Calculated properties

Mn substituted for Al at the (211) twin boundary of θ-phase CuAl2, one solute atom per 0.74 nm² by PBEsol (remark: not checked against measurements) => segregation energy from a substitutional site in bulk CuAl2 (negative if bound) (most stable site) -0.47 eV